DFT results

At the DFT-PBEsol level, O6Pb2SbV in Amm2, no. 38 (using the Pb2SbNbO6 cell parameters) shows a mean distance to the nearest neighbour of 1.985 Å and a mean distance from the V site to its 4 nearest neighbours of 1.759 Å.